First-principles data

C10Cl8 in P21/c, No. 14, substitutional S impurity at the Cl site (SCl), crystallographic site 4e, x/a = 0.47, y/b = 0.5, z/c = 0.16 by HSE -> acceptor level (0/-) above Ev 1.76 eV, acceptor level (0/-) below Ec 1.15 eV